According to a mean-field microkinetic model on r2SCAN+rVV10//rev-vdW-DF2 (worse than guessing on published processes), thermal ALD of Ru on Ru(0001) from Ru(PF3)5, then H2O (doses: 10 Pa for 2 s then 100 Pa for 10 s, with 5 s purges) (remark: this model missed its lab check; no growth of Ru; that may be false, as this functional puts deposition too far uphill) has a net growth per cycle of ruthenium at a deposition temperature of 100 °C of 0.00 atoms/nm².